Computed values

At the DFT (r2SCAN) level, In3GeO6 (space group R-3) shows a 300 K resistivity of 8-nm-wide square nanowires calculated with the r²SCAN functional of 59.6 uOhm cm. At the DFT (r2SCAN) level, ScCuGa4 (space group I4/mmm) shows a 300 K resistivity of 8-nm-wide square nanowires calculated with the r²SCAN functional of 25.4 uOhm cm. According to DFT (r2SCAN), Zr3B4C (space group R-3m) has a 300 K resistivity of 8-nm-wide square nanowires calculated with the r²SCAN functional of 34.6 uOhm cm. According to DFT (r2SCAN), orthorhombic PdSi has a 300 K resistivity of 8-nm-wide square nanowires calculated with the r²SCAN functional of 20.4 uOhm cm. According to DFT (r2SCAN), Y4SbTe3 (space group Pm-3m) has a 300 K resistivity of 8-nm-wide square nanowires calculated with the r²SCAN functional of 46.5 uOhm cm. According to DFT (r2SCAN), Li2HfPt2Ag (space group P4/mmm) has a 300 K resistivity of 8-nm-wide square nanowires calculated with the r²SCAN functional of 15.5 uOhm cm. According to DFT (r2SCAN), Sc6RhN4 (space group I4/mmm) has a 300 K resistivity of 8-nm-wide square nanowires calculated with the r²SCAN functional of 20.6 uOhm cm. According to DFT (r2SCAN), TaNb2Sn (space group Ama2) has a 300 K resistivity of 8-nm-wide square nanowires calculated with the r²SCAN functional of 158.8 uOhm cm. According to DFT (r2SCAN), LaNb2B6 (space group Immm) has a 300 K resistivity of 8-nm-wide square nanowires calculated with the r²SCAN functional of 34.7 uOhm cm. According to DFT (r2SCAN), K2YO2 (space group P-3m1) has a 300 K resistivity of 8-nm-wide square nanowires calculated with the r²SCAN functional of 18.4 uOhm cm. According to DFT (r2SCAN), TiFe (space group Pm-3m) has a 300 K resistivity of 8-nm-wide square nanowires calculated with the r²SCAN functional of 33.5 uOhm cm. According to DFT (r2SCAN), NaPbPt6O8 (space group Pm-3) has a 300 K resistivity of 8-nm-wide square nanowires calculated with the r²SCAN functional of 26.2 uOhm cm. At the DFT (r2SCAN) level, MgHfAlB6 (space group P6mm) shows a 300 K resistivity of 8-nm-wide square nanowires calculated with the r²SCAN functional of 26.5 uOhm cm. According to DFT (r2SCAN), Sc2HfTaOs4 (space group P4/mmm) has a 300 K resistivity of 8-nm-wide square nanowires calculated with the r²SCAN functional of 19.9 uOhm cm. At the DFT (r2SCAN) level, KCo2Al8Si (space group Cmmm) shows a 300 K resistivity of 8-nm-wide square nanowires calculated with the r²SCAN functional of 22.7 uOhm cm. At the DFT (r2SCAN) level, Sc3Ga2Al6Ge (space group C2/m) shows a 300 K resistivity of 8-nm-wide square nanowires calculated with the r²SCAN functional of 28.0 uOhm cm.